DFT results

the gas-phase dissociative ionization e⁻ + OCH3 → CH3⁺ + O + 2 e⁻, parent molecule: methoxy radical by PBE0-D3(BJ)//ωB97X-D3(BJ) (remark: not checked against measurements) => 0 K thermochemical limit for the reaction 13.92 eV
gas-phase dissociative ionization e⁻ + WO2(OEt)2 → WO(OEt)2 + O⁺ + 2 e⁻ by r2SCAN-D4//ωB97X-D3(BJ) (remark: not checked against measurements) => 0 K thermochemical limit for the reaction 20.97 eV